DFT results

[PBEsol] Cs₄CuO₂RbTe (P4/mmm), +1.12% [110]/[001] shear strain (remark: without LO-TO splitting): highest optical phonon frequency at Γ = 608 cm⁻¹
[PBEsol] ordered AlAs₀.₈Sb₀.₂ (R3m) (remark: without LO-TO splitting): highest optical phonon frequency at Γ = 379 cm⁻¹
[PET-OMAD-S (machine-learned potential)] SrIn4Bi2 (C2/m) (remark: without LO-TO splitting): highest optical phonon frequency at Γ = 130 cm⁻¹
[optPBE-vdW] Ba₂CuIr (R3m) (remark: without LO-TO splitting): highest optical phonon frequency at Γ = 177 cm⁻¹
[PBEsol] C₂PZr₃ (P6₃/mmc) (remark: without LO-TO splitting): highest optical phonon frequency at Γ = 585 cm⁻¹
[PBEsol] CuKS (Cmcm) (remark: without LO-TO splitting): highest optical phonon frequency at Γ = 263 cm⁻¹
[HSE06] NiSbV (F4̄3m), at 2.5 GPa (remark: doubtful: the result may have an error that comes from the set-up or the analysis; without LO-TO splitting): highest optical phonon frequency at Γ = 213 cm⁻¹
[PBEsol] La₂O₇Zr₂ (C2/m) (remark: without LO-TO splitting): highest optical phonon frequency at Γ = 773 cm⁻¹
[HSE06] InAl3AsSb3 (Cm), +3% biaxial strain in the (001) plane (remark: without LO-TO splitting): highest optical phonon frequency at Γ = 325 cm⁻¹
[PBEsol] GePtSi (P4/nmm) (remark: without LO-TO splitting): highest optical phonon frequency at Γ = 344 cm⁻¹
[r²SCAN] AlMnPtRu (F4̄3m) (remark: without LO-TO splitting): highest optical phonon frequency at Γ = 300 cm⁻¹
[PET-OMat-S (machine-learned potential)] BaMn₂P₂ (P3̄m1) (remark: without LO-TO splitting): highest optical phonon frequency at Γ = 389 cm⁻¹
[HSE06] ordered Ba₂Zn₀.₅Cd₀.₅ (Cmmm) (remark: without LO-TO splitting): highest optical phonon frequency at Γ = 91 cm⁻¹
[r²SCAN] ordered CdS₀.₂₅Te₀.₇₅ (Pmm2) (remark: without LO-TO splitting): highest optical phonon frequency at Γ = 252 cm⁻¹
[PET-OMAD-S (machine-learned potential)] CaSr₂Te₃ (P3̄m1) (remark: without LO-TO splitting): highest optical phonon frequency at Γ = 201 cm⁻¹
[HSE06] CaF₆Re (R3̄m), cell parameters taken from SrReF₆ (remark: without LO-TO splitting): highest optical phonon frequency at Γ = 607 cm⁻¹